Calculated properties

Formula & Space group & Case & Functional & Remark & Result \\
\hline
GaLiNa$_{2}$As$_{2}$ & Cmce & (1 1 0) face, outermost layer Na, subsurface As and Ga, from the bulk band edges & DFT (r2SCAN) & - & electron affinity (EA) 2.83 eV \\
TiCu$_{4}$Se$_{4}$ & I$\bar{4}$2m & (1 0 1) face, outermost layer half a plane of Cu, subsurface Se, Cu, Se and CuTi, from the bulk band edges & hybrid DFT (HSE06) & - & electron affinity (EA) 3.22 eV \\
NiZr$_{2}$P & P2$_{1}$/m & (0 0 1) face, outermost layer Zr, subsurface P & DFT (r2SCAN) & - & workfunction 2.72 eV \\
PdSe & P42/mbc & Ho on Pd's site, site 8g at 0.11 0.61 0.25, in the growth that favours it most & r2SCAN with HSE06 band edges & further charges may be stable & formation energy ΔE$_{f}$ with the Fermi level at the center of the bandgap 0.65 eV \\
maricite-type VMgAgO$_{4}$ & - & v$_{\mathrm{O}}$ defect, 4c site at fractional coordinates (0.38, 0.25, 0.71), chemical potentials from the compound's predicted decomposition products & r2SCAN with HSE06 band edges & further charges may be stable & formation energy ΔE$_{f}$ with the Fermi level at the center of the bandgap 3.52 eV \\
half-Heusler SnNiTh & - & (1 0 0) face, outermost layer Ni, subsurface ThSn, from the bulk band edges & DFT (r2SCAN) & - & electron affinity (EA) 3.66 eV \\
indium(II) sulfide (InS) & R3m & N$_{\mathrm{S}}$ defect, 3a site at (0, 0, 0.29) & r2SCAN+rVV10 with HSE06 band edges & - & PL FWHM (300 K, electron capture, initial charge 0) 0.23 eV \\
InAuO$_{2}$ & R$\bar{3}$m & (11$\bar{2}$0) face, outermost layer InAuO2, subsurface InAuO2, from the bulk band edges & hybrid DFT (HSE06) & - & VBM depth below vacuum 5.02 eV \\
trigonal lithium metaniobate & - & Co$_{\mathrm{Li}}$ defect & hybrid DFT (HSE06) & further charges may be stable & PL FWHM (300 K, electron capture, initial charge +3) 0.60 eV \\
Mg2Cd3Se5 & I-4m2 & interstitial H & r2SCAN+rVV10 with HSE06 band edges & - & charge-state transition level (+1/-1) referenced to the VBM 1.66 eV; charge-state transition level (+1/-1) under the CBM 0.60 eV \\
TiZrBa$_{2}$O$_{6}$ & Fm$\bar{3}$m & (1 1 0) face, outermost layer 2 O, subsurface Ba$_{2}$ZrTiO$_{2}$ & DFT (r2SCAN) & - & displacement of surface oxygen atoms away from the middle of the slab -0.16 angstrom \\
TlHgICl2 & P21/m & - & r2SCAN+rVV10 & - & shortest Hg–Cl bond length 2.50 angstrom; shortest Hg–I bond length 2.67 angstrom; shortest Tl–Cl bond length 3.21 angstrom \\
cadmium silicon diphosphide (CdSiP$_{2}$) & I$\bar{4}$2d & neutral V$_{\mathrm{Cd}}$ defect, cadmium chemical potential at its upper limit & DFT (r2SCAN) & - & defect formation enthalpy ΔH$_{f}$ 3.22 eV \\
CdHg$_{2}$Se$_{3}$ & Cc & V$_{\mathrm{Hg}}$ defect, 4a site at (0.0, 0.08, 0.0) & hybrid DFT (HSE06) & further charges may be stable & charge-state transition level (+2/0) referenced to the VBM 0.31 eV; charge-state transition level (+2/0) under the CBM 0.07 eV \\
chalcopyrite magnesium silicon arsenide & - & Al$_{\mathrm{Si}}$ defect & r2SCAN with HSE06 band edges & further charges may be stable & number of unpaired electrons (q = 0) 1; number of unpaired electrons (q = -1) 0.00 \\
β-Si3N4 & P63/m & Ge on Si's site next to a vacancy of N & hybrid DFT (HSE06) & - & binding energy (Ge$_{\mathrm{Si}}^{0}$ + V$_{\mathrm{N}}^{+3}$ ⇌ (Ge$_{\mathrm{Si}}$–V$_{\mathrm{N}}$)$^{+3}$, isolated defects minus complex) 0.24 eV; binding energy (Ge$_{\mathrm{Si}}^{0}$ + V$_{\mathrm{N}}^{+1}$ ⇌ (Ge$_{\mathrm{Si}}$–V$_{\mathrm{N}}$)$^{+1}$, isolated defects minus complex) 1.03 eV; binding energy (Ge$_{\mathrm{Si}}^{0}$ + V$_{\mathrm{N}}^{0}$ ⇌ (Ge$_{\mathrm{Si}}$–V$_{\mathrm{N}}$)$^{0}$, isolated defects minus complex) 1.17 eV; binding energy (Ge$_{\mathrm{Si}}^{0}$ + V$_{\mathrm{N}}^{-1}$ ⇌ (Ge$_{\mathrm{Si}}$–V$_{\mathrm{N}}$)$^{-1}$, isolated defects minus complex) 1.21 eV; binding energy (Ge$_{\mathrm{Si}}^{0}$ + V$_{\mathrm{N}}^{-2}$ ⇌ (Ge$_{\mathrm{Si}}$–V$_{\mathrm{N}}$)$^{-2}$, isolated defects minus complex) 1.52 eV; binding energy (Ge$_{\mathrm{Si}}^{-2}$ + V$_{\mathrm{N}}^{-1}$ ⇌ (Ge$_{\mathrm{Si}}$–V$_{\mathrm{N}}$)$^{-3}$, isolated defects minus complex) 1.18 eV \\